crystal, space group, system, method, remark, result
Y₂Zr₂N₃, "R3̄m, rhombohedral", (0001) surface plane, DFT (PBEsol), -, surface formation energy 1.08 J m⁻²
Pb₂EuI₆, "P3̄1m, trigonal", -, r2SCAN+rVV10, the magnetic order is undecided, net magnetization 0.78 μB/atom
ZnAl₅, "P3̄m1, trigonal", -, vdW-DF3-opt2, -, crystal density 3.44 g/cm^3; formation energy ΔE_cp relative to the most competing phases 3 meV/atom; DOS(E_F) 0.35 per eV per atom
SrCuBi, "P6₃/mmc, hexagonal", -, DFT (PBEsol), -, net magnetization 0.00 μB/atom